Calculated properties

At the HSE06 on r2SCAN geometries level, a Ga atom (bonded to 4 O; 3.56 Å from the defect) at an O vacancy holding two H (charge +2; as one H on metal and a hydroxyl; the missing O was bonded to 2 In and 1 Zn; nearest metals In at 2.1 Å, Zn at 2.1 Å, In at 2.2 Å, Ga at 2.9 Å and Zn at 3.4 Å) in amorphous InGaZnO4 (cooled at 3 K/ps) (remark: such values missed their lab check; a learned potential made the glass) shows a ⁷¹Ga QCC (C_Q) of 21.5 MHz.